Within r2SCAN+D3(BJ), a sheet of InAlS₃ [C2/m] (1-layer-thick film) is found to have an electron affinity χ of 5.05 eV.